Calculated properties

| Crystal | Space group | Functional | Remark | CaO–CaTe mixing energy (Fm-3m endmembers as reference) [meV/atom] |
|---|---|---|---|---|
| Ca2TeO | P4/mmm | LDA | doubtful: it includes the strain energy of another functional's geometry | 722.5 |